Simulation summary

We ran r2SCAN meta-GGA on the (110) surface of Sr2AuIn5 (space group Cmcm) and found that its work function is 3.18 eV. When the (013) surface of TiTaSi (space group Fddd) is calculated with r2SCAN meta-GGA, the work function is 4.31 eV. We ran r2SCAN meta-GGA on the (102) face of ZnCoSc₂ (space group P4/mmm, no. 123) and found that its work function is 3.73 eV. When the (021) face of Al₄CoGd (space group Cmcm, no. 63) is calculated with r2SCAN meta-GGA, the work function is 3.63 eV. We ran r2SCAN meta-GGA on the (110) face of WTiP₂ (space group Imm2, no. 44) and found that its work function is 4.24 eV. When the (100) surface of NdNi2Bi2 (space group P4/nmm) (no spin) is calculated with r2SCAN meta-GGA, the work function is 3.95 eV. We ran r2SCAN meta-GGA on the (013) face of CoTaSi (space group Pnma, no. 62) (spin-restricted) and found that its work function is 4.48 eV. We ran r2SCAN meta-GGA on the (112) face of In₂PtCa (space group Cmcm, no. 63) and found that its work function is 3.87 eV. When the (101) face of SnAuNi (space group Pnma, no. 62) (spin-restricted) is calculated with r2SCAN meta-GGA, the work function is 4.52 eV. We ran r2SCAN meta-GGA on the (130) face of CuPtY (space group Cmcm, no. 63) and found that its work function is 3.52 eV. We ran r2SCAN meta-GGA on the (131) surface of Mn3Al2Ge (space group Cmmm) and found that its work function is 4.54 eV. When the (112) surface of Mn6RhPt (space group P4/mmm) is calculated with r2SCAN meta-GGA, the work function is 4.57 eV.